Simulation summary

## the reaction Rh(acac)(CO)* → Rh(acac)* + CO* on Rh(111), acac: acetylacetonate
r²SCAN+rVV10//rev-vdW-DF2 results
remark: the same calculation in rev-vdW-DF2 missed its lab check; the slab's lower magnetic state isn't used
barrier height from the adsorbed reactant to the transition state: 0.57 eV

## cleavage of chlorine from surface-bound SiBr2Cl, with SiBr2 and Cl both staying adsorbed, on TaSi2(10-12) terminated by silicon
harmonic transition-state theory on rev-vdW-DF2 results
remark: this method missed its lab check on barriers
log10 of the forward rate coefficient in s⁻¹ at 200 °C: 10.9
log10 of the forward rate coefficient in s⁻¹ at 300 °C: 11.2
log10 of the forward rate coefficient in s⁻¹ at 400 °C: 11.4
log10 of the reverse rate coefficient in s⁻¹ per surface site at 300 °C, for unit coverages of the reacting species: 9.7

## gaseous B(CH2Ph)Cl2⁻, doublet, anion of: (benzyl)dichloroborane
ωB97X-D3(BJ) results
B(center)–C(ligand) distance: 1.616 Å
B(center)–Cl(ligand) distance: 1.864 Å
C–B–Cl angle: 114 deg
angle subtended at B by two Cl atoms: 112 deg

## amorphous Al2O3 with 7.2 OH per nm², reaction O-[C3H9Si]* + Ru(EtCp)2 → O-Ru(EtCp)* + [C3H9Si]EtCp (Ru(EtCp)2 = bis(ethylcyclopentadienyl)ruthenium) at a full inhibitor layer of (dimethylamino)trimethylsilane (bound by SiMe3(NMe2) + H* → SiC3H9* + C2H7N; 2.7 per nm²), 1.11 nm² cell, gas at 10 Pa
transition-state theory on HSE06-D3(BJ)//r²SCAN+rVV10 results
remark: not checked against measurements; a higher saddle may lie on the way; from a constrained structure, not a true saddle; one patch of a glass that a learned potential made; the slab has a lower form; with estimated vibrations
base-10 logarithm of the per-site net rate in s⁻¹ at 150 °C, assuming no competing reactions: -46.9
base-10 logarithm of the per-site net rate in s⁻¹ at 250 °C, assuming no competing reactions: -38.4
base-10 logarithm of the per-site net rate in s⁻¹ at 350 °C, assuming no competing reactions: -32.6

## gas-phase reaction Rh(hfac)(CO)2 → Rh(CO)2 + hfac, hfac: hexafluoroacetylacetonato
a collision-limit estimate on PBE0-D3(BJ) results
remark: not checked against measurements
log₁₀ of the upper-bound high-pressure-limit rate coefficient in s⁻¹ at 200 °C: -24.7
log₁₀ of the upper-bound high-pressure-limit rate coefficient in s⁻¹ at 300 °C: -16.6
log₁₀ of the upper-bound high-pressure-limit rate coefficient in s⁻¹ at 400 °C: -10.8

## single Ag-for-Co substitution 3.8 Å under the terminating Si plane of CoSi2(111)
RPBE on rescaled rev-vdW-DF2 geometries results
remark: the same calculation in rev-vdW-DF2 missed its lab check on pure metals; the thin clean slab is slightly more stable with its upper planes slid
E_sub (Ag from Ag(s), Co to FM Co(s)): 2.85 eV

## process HF + SiH(GeH3)(SiH3)2 → SiHF(GeH3)(SiH3) + SiH4 in the aqueous phase, 1 M undissociated species in pure water, implicit solvent only
ωB97M-V/C-PCM//B3LYP-D4 results
remark: checked against only a few measurements
reaction Gibbs energy ΔrG at 25 °C: -94.7 kJ mol⁻¹

## Al2Sc [Fd-3m], Sc-site Cl (ClSc)
LAK + defect scattering theory results
remark: not checked against measurements
residual resistivity per atomic percent in the dilute limit: 30.6 μΩ cm per at.%

## titanium disilicide [Fddd], Ti-site Hf (HfTi), a < b < c
LAK + defect scattering theory results
remark: not checked against measurements
direction-averaged residual resistivity per atomic percent in the dilute limit: 0.481 μΩ cm per at.%

## bare (110)-oriented tungsten surface, C atom (in C8H24N4Ta; bonded to 3 H and N; C-N 1.46 Å) of reacted Ta(NMe2)5 (split into C8H24N4Ta (on W) and C2H6N (on W)), surface concentration Γ = 0.88 nm⁻²
RPBE ΔSCF on r²SCAN+rVV10 geometries results
remark: not checked against measurements; other products may be lower
C 1s XPS chemical shift vs. C bonded to 3 H and N in gas-phase Ta[N(CH3)2]5 (adsorbate-free surface work function added): -0.33 eV

## Al(111) with adsorbed H2O and no other surface species or termination layer, molecular adsorbate, areal density 0.91 nm⁻²
rev-vdW-DF2 results
remark: the same calculation in r2SCAN+rVV10 missed its lab check
adsorption energy (negative if bound): -0.37 eV

## aqueous conversion of [WO3(C2H4NO2)(OH)]²⁻ (distorted octahedral, singlet, ligand bound by 1 amine N and 1 carboxyl O) to [WO3(C2H4NO2)(OH)]²⁻ (trigonal bipyramidal, singlet, ligand bound by 1 amine N), ligand, in any protonation state: glycinate
ωB97M-V/SMD//B3LYP-D4 with no outer waters results
remark: not checked against measurements
Gibbs energy change under standard-state conditions at 25 °C: 8.0 kJ mol⁻¹